First-principles data

formula	symmetry	case	functional	remark	result
substitutional hafnium (Hf_In) near the interface in an amorphous HfO2-on-In2O3 stack, both layers amorphous	-	3.0 Å from interface 1 in a-In2O3, coordinated by 6 O	hybrid DFT (HSE06)	one site in one model; a metastable level; the glass itself may hold the carrier	(+2/+1) charge transition level above the VBM of amorphous In2O3 0.51 eV; thermodynamic transition level (+2/+1), energy below the conduction band minimum of amorphous In2O3 1.53 eV; (+2/+1) charge transition level above the VBM of amorphous HfO2 0.76 eV; thermodynamic transition level (+2/+1), energy below the conduction band minimum of amorphous HfO2 4.79 eV
disilicon dinitride oxide	#36	chromium at the silicon position, charge 0, spin 1, about C1 symmetry, nucleus: Si with 1 O at 1.62 Å and 3 N at 1.72 Å, 3.06 Å from the atom with the most spin	hybrid DFT (HSE06)	the isotropic part lacks core polarization	isotropic part of the ²⁹Si hyperfine tensor -10.8 MHz; axial component b of the ²⁹Si hyperfine tensor (A∥ = a + 2b) -1.12 MHz
baddeleyite (zirconium oxide)	-	aluminum at the zirconium position complexed with aluminum at the zirconium position, charge -2, atom: Al with 5 O at 1.85 to 2.00 Å, part of the defect	r2SCAN ΔSCF	such values missed their lab check, which had only other elements	Al 2p binding energy minus that of aluminum substituting for zirconium in charge state -1 -0.26 eV; Al 2p BE shift due to initial-state effects, relative to the Al-on-Zr defect at q = -1 -0.29 eV; core-hole screening contribution to the Al 2p binding-energy shift with respect to substitutional Al_Zr with charge -1 0.03 eV
CH3 on the (10-15) surface of ruthenium precovered with 8.9 CO species per nm²	-	1.35 nm² surface supercell	rev-vdW-DF2	this method missed its lab check on clean surfaces; the layer rearranges into a higher form than its reference, and a lower one may exist; the search may have missed a lower arrangement of the layer	adsorbate binding energy (negative = attractive) -2.11 eV; change in adsorption energy relative to the clean surface (positive = weaker binding) 0.51 eV
O vacancy in the vicinity of the a-SiO2/a-HfO2 interface (model no. 2)	-	5.4 Å into the amorphous HfO2 from interface 1, total charge 0, reaction: among the atoms of the O vacancy + H2, a step that breaks Hf-H, Hf-H, Hf-H and Hf-O and forms Hf-H, Hf-H, Hf-O, Hf-H and Hf-O	HISS	one path at one site in one model; a more direct path may be much lower; not checked against measurements	ΔE‡ (forward) 1.24 eV; reverse activation energy 1.20 eV
(2×1) dimer reconstruction of silicon (100) bearing one chemisorbed hydrogen atom on each dimer atom	-	reaction Si-H* + AlCl3 → Si-Cl* + AlHCl2 (ligand's swap with surface hydrogen), 1.18 nm² surface cell	transition-state theory on r2SCAN+rVV10	not checked against measurements; the products lie above the transition state	log10(k/s⁻¹) from the adsorbed state at 300 °C 4.8; log10(k/s⁻¹) from the adsorbed state at 400 °C 5.9
bare (110)-oriented tantalum surface	-	Cl atom (bonded to 4 Ta of the surface) of reacted MoCl5 (split into Mo (on Ta) and 5 × Cl (on Ta)), coverage = 0.81/nm2	r2SCAN on r2SCAN+rVV10 geometries	other products may be lower	initial-state Bader charge of Cl (no core hole) -0.72 e; net Bader charge of the core-ionized chlorine atom, core-hole charge included -0.17 e; adsorbate Bader electron gain in the core-hole state (overstates charge transfer) 0.55
amorphous In-Ga oxide (In:Ga = 1:5)	-	Ga atom (bonded to 4 O; 2.66 Å from the defect) at an O vacancy holding one H (charge +1; as H on metal; the missing O was bonded to 4 Ga; nearest metals Ga at 1.9 Å, Ga at 2.1 Å, Ga at 2.5 Å, Ga at 2.7 Å and Ga at 3.0 Å)	HSE06 on r2SCAN geometries	such values missed their lab check; a learned potential made the glass; the structure isn't a minimum in HSE06; includes a lasting rearrangement of the glass	⁷¹Ga quadrupolar coupling constant C_Q -13.3 MHz
osmium	#194	palladium on a lattice site	RPBE on r2SCAN geometries	not checked against measurements	Pd defect formation energy (reference: elemental bulk Pd) 0.98 eV
bare InP(110)	-	etch step *InCl + HCl(g) → *InCl-Cl + H (on 1 P), where Cl is shared with In (HCl splitting its H-Cl bond; once the site has reacted with 1 HCl), 1.47 nm² cell	rev-vdW-DF2//r2SCAN+rVV10	not checked against measurements; the product is barely a minimum	ΔE from the separated reactants to the product -0.67 eV
ferroelectric orthorhombic hafnium dioxide	-	lithium at the hafnium position	DD-RSH-CAM	-	distance between Li and its nearest neighbor O in the +3 charge state 1.96 Å
m-HfO2(-111), clean surface	-	top Hf atom (originally bonded to 6 O) carrying 3 dmae (the surface has 3 H on its O atoms; dmae = 2-dimethylaminoethoxide), surface unit cell of 1.31 nm²	r2SCAN+rVV10	a state may be metastable; crowded by its periodic images	QTAIM charge of the Hf atom 2.73 e; total Bader charge of the ligands -2.07 e; outward relaxation of the Hf atom 0.15 Å; length of the shortest bond between Hf and a surface atom 2.03 Å; number of remaining Hf–surface bonds 4
4-cation-layer (0001) free-standing slab of La2O3 in the hexagonal P-3m1 phase	-	planes indexed in a 3.9 × 3.9 × 6.1 Å lattice, (2×2) surface mesh, loading of 3 NH3/53 Å² on each face	r2SCAN+rVV10	not checked against measurements	mean NH3–cation bond distance for surface NH3 with 1 cation neighbour 2.85 Å; net Bader charge averaged over surface NH3 units each bonded to 1 metal ion -0.01 e; avg. bond length of surface O (CN = 3) 2.37 Å; average Bader charge of 3-fold coordinated surface O -1.37 e; avg. bond length of surface O (CN = 4) 2.48 Å; average Bader charge of 4-fold coordinated surface O -1.36 e
amorphous indium-zinc oxide (2:1 In:Zn)	-	O atom (bonded to 3 In; 3.39 Å from the defect) at an O vacancy holding two H (charge +2; as one H on metal and a hydroxyl; the missing O was bonded to 4 In; nearest metals In at 1.9 Å, In at 2.4 Å, In at 2.5 Å, In at 2.9 Å and Zn at 3.5 Å)	LAK on r2SCAN geometries	such values missed their lab check; a learned potential made the glass	¹⁷O C_Q 4.98 MHz
amorphous Hf0.5Zr0.5O2 on amorphous SiO2	-	Hf atom (bonded to 6 O at 1.96 to 2.62 Å; 4.6 Å from the defect's centre; 1.7 Å into the amorphous Hf0.5Zr0.5O2 from the interface) at interstitial H (charge +1; 1.7 Å into the amorphous SiO2 from the interface) in a stack	r2SCAN ΔSCF on HSE06 geometries	atoms' shifts narrowly missed their lab check; one small model of the interface; the frozen core made Hf's shifts 21% too large in test molecules	Hf 4f CLS vs. mean BE inside defect-free a-Hf0.5Zr0.5O2 0.35 eV
F-covered AlN(0001) (3 F per 4 topmost Al)	-	surface Al atom (bonded to 3 N and F; 1.8 Å below the adsorbate-free surface's top heavy atom; one of 2 alike) beside intact adsorbed SiH4, coverage = 1.00/nm2	r2SCAN ΔSCF on r2SCAN+rVV10 geometries	its lab check passed, but had no case like this; the slab has an unscreened polarization field; the slab's own field lowers the top's lines by roughly 0.55 eV against the substrate's; its calibration, in a metal, may not carry over; a bond of the surface opens	Al 2p3/2 core ionization energy (relative to the vacuum level of the surface with no adsorbate, calibrated using one experimental peak) 80.90 eV
NbI5 adsorbed on Si-terminated NbSi2(10-12) precovered with 5.2 I per nm²	-	1.53 nm² cell	rev-vdW-DF2	a rough estimate, and no saddle; the path's top lies elsewhere	energy cost of forcing the molecule through the layer, with respect to the gas 1.38 eV
bare (111)-oriented platinum surface	-	ordered monolayer of the alcohol C4H10O (R-OH → RO* + ½ H2, R = butyl), Γ = 5 molecules nm⁻², 1/cell	rev-vdW-DF2	this kind of calculation missed its lab check; such tilts were far too large	tail-group tilt (from surface normal) 31 deg
β-Si3N4(0001) with 6.0 NH2 and 6.0 NH per nm²	-	band of the antisymmetric N-H stretch of weakly hydrogen-bonded NH2 bonded to Hf and Si (the higher in wavenumber of 2 such; one mode per cell) at the reacting site after the step N-H* + N-Hf(NH2)3* → (N)2Hf(NH2)2* + NH3 (earlier: HfCl4 binds at N-H and loses Cl as HCl, then NH3 replaces the grafted group's Cl with NH2, releasing HCl (three times)), 1.5 nm² cell	r2SCAN+rVV10	not checked against measurements; the product may have lower forms	integrated IR absorption intensity per cell, polarised along the surface normal 2.5 km/mol
fully NH-covered TiN(111), with NH on the N sites that continue the bulk lattice	-	surface Ti atom (bonded to 5 N, and to O of the adsorbate; 1.1 Å below the adsorbate-free surface's top heavy atom; one of 3 alike) beside reacted CO2 (turned into CHNO2 (with NH from the slab, on Ti)), coverage = 1.08/nm2	RPBE ΔSCF on r2SCAN+rVV10 geometries	its lab check passed, but had no case like this; an idealized termination; other products may be lower	ΔEB(Ti 2p3/2) relative to the substrate line 0.09 eV
hydroxylated rutile SnO2(110), with 4.7 terminal OH and 4.7 bridging OH per nm²	-	ordered monolayer of the silanetriol C10H7F17O3Si (O-H* + R-Si(OH)3 → O-Si(OH)2R* + H2O, R = 1H,1H,2H,2H-perfluorodecyl), Γ = 3.11 molecules nm⁻², 2/cell	rev-vdW-DF2	this kind of calculation missed its lab check; sensitive to the slab's thickness; the silanes aren't cross-linked	film thickness from the topmost atom of the uncoated substrate to the topmost atom of the monolayer, ignoring hydrogen 12.7 Å
alpha-quartz SiO2	P3221	F on O's site next to Zr on Si's site, in its lowest form at each charge	hybrid DFT (HSE06)	not checked against measurements	lowest principal elastic dipole moment at charge +1 and EF = Ev (positive sign: defect expands the lattice) -3.6 eV; median eigenvalue of Pij for q = +1 and EF = Ev (positive = lattice expansion) 1.8 eV; largest principal value of the elastic dipole tensor in charge state +1 with the Fermi level at the VBM (positive for lattice expansion) 7.0 eV
amorphous indium-gallium oxide (2:1 In:Ga)	-	Ga atom (neighbours O at 1.86, 1.88, 1.91, 1.96 and 2.04 Å; nearest metal In at 2.99 Å; 1.99 Å from the defect) at an O vacancy (charge +2; the missing O was bonded to 2 In and 1 Ga; nearest metals Ga at 2.0 Å, In at 2.0 Å, In at 2.5 Å, In at 3.4 Å and In at 3.4 Å)	HSE06 on r2SCAN geometries	such values missed their lab check; a learned potential made the glass	⁷¹Ga quadrupolar coupling constant C_Q -16.9 MHz; quadrupolar asymmetry parameter ηQ 0.55
SiH2CH3(ads) on TiSi2(111) (C54 phase, Si-terminated, precovered with N(CH3)2 at 3.7 × 10¹⁴ cm⁻²)	-	1.36 nm² surface supercell	RPBE//rev-vdW-DF2	the same calculation in rev-vdW-DF2 missed its lab check on clean surfaces	formation energy referenced to gas-phase CH4, SiH4 and H2 1.27 eV; change in adsorption energy relative to the clean surface (positive = weaker binding) 0.93 eV
t-phase HfO2 (space group P42/nmc) with 6.25 cation% Sr and 12.5 cation% Ta	-	σ = 0, single SQS configuration, Hf26Ta4Sr2O64	hybrid DFT (HSE06)	not checked against measurements; the tetragonal cell is distorted, and is tetragonal only on average	shortest pseudocubic lattice parameter 5.095 Å; intermediate-length cell edge in the pseudocubic setting 5.121 Å; pseudocubic long-axis length 5.160 Å
wurtzite gallium(III) nitride	-	phosphorus at the nitrogen position complexed with calcium at the gallium position, net spin moment: 1 μB for charge 0, 0 μB for charge -1	HSE06 + one-dimensional multiphonon theory	the pair isn't bound at some charges; from an extrapolated curve; other routes probably dominate; such values missed their lab check badly, and real capture can be far faster	hole capture cross-section σp at room temperature via direct multiphonon emission, defect charge q = -1 before capture 1.5e-17 cm²; hole capture cross-section σp at 150 K via direct multiphonon emission, defect charge q = -1 before capture 1.3e-17 cm²; hole capture cross-section σp at 450 K via direct multiphonon emission, defect charge q = -1 before capture 2.1e-17 cm²; hole capture coefficient Cp at room temperature by direct multiphonon capture, initial charge state -1 1.5e-10 cm³/s; thermal activation energy of σp near 300 K, hole capture by the defect in charge state -1 0.02 eV
Ge(111), with one H on each top Ge atom	-	etch step (*Ge)3Ge(CH3) + HCl(g) → (*Ge)2GeCl(CH3) + *GeH (HCl breaking the Ge-Ge back bond), 1.25 nm² cell	r2SCAN+rVV10	not checked against measurements	initial-state adsorption energy E_ads (negative values indicate binding) -0.15 eV; ΔE from the separated reactants to the product 0.44 eV
a-InGaZnO (In:Ga:Zn = 1:4:1)	-	In atom (neighbours O at 2.03, 2.15, 2.16, 2.18, 2.32 and 2.34 Å; nearest metal Ga at 2.97 Å; 2.87 Å from the defect) at interstitial H (charge +1; as a hydroxyl; nearest metals Ga at 2.2 Å, Zn at 2.4 Å, Ga at 2.7 Å, In at 2.8 Å and In at 2.9 Å)	LAK on r2SCAN geometries	such values missed their lab check, which had only other elements; a learned potential made the glass	quadrupole coupling constant C_Q of ¹¹⁵In -223 MHz; quadrupolar asymmetry parameter ηQ 0.29
the gas-phase ligand exchange SnH(CH3)3 + BH3 → SnH2(CH3)2 + BH2CH3	-	-	ωB97M-V//ωB97X-D3(BJ)	not checked against measurements	H(products) − H(reactants) at 298 K -32.9 kJ/mol; Gibbs free energy of reaction at 100 °C and 1 bar -40.6 kJ/mol; Gibbs free energy of reaction at 200 °C and 1 bar -42.9 kJ/mol; Gibbs free energy of reaction at 300 °C and 1 bar -45.2 kJ/mol; Gibbs free energy of reaction at 400 °C and 1 bar -47.5 kJ/mol
amorphous ZrF4	-	ligand transfer F* + Hhfac → hfac* + HF, which hands hfac to a top Zr atom (originally bonded to 6 F), surface unit cell of 1.39 nm²	r2SCAN+rVV10	this method missed its lab check on barriers; one site of one small amorphous model; the saddle may be that of another motion	intrinsic activation energy (relative to the adsorbed reactant) 0.64 eV; saddle-point energy relative to the separated reactants -0.62 eV; reverse barrier height referenced to the adsorbed products 0.11 eV
surface-bound CN on the (100) facet of rhodium	-	1.16 nm² surface supercell	r2SCAN+rVV10//rev-vdW-DF2	-	average formation energy ΔE_form per adsorbed species at 13.8 adsorbates/nm², with gaseous CH4, NH3 and H2 as references 3.35 eV
2H-tungsten diselenide	-	tungsten vacancy complexed with oxygen at the selenium position, 2H polytype, at the measured lattice, charge -2, C1 but nearly Cs symmetry, local vibrational mode: the highest of 3	DFT (r2SCAN)	the ground state's spin is unsure	kinetic energy distribution (KED) fraction for the O atom in the defect 0.93; kinetic energy distribution (KED) fraction for one tungsten atom 1.94 Å from the defect's oxygen 0.04; kinetic energy distribution (KED) fraction for one tungsten atom 1.96 Å from the defect's oxygen 0.03; angle between the c axis and the displacement of the defect O atom 35 deg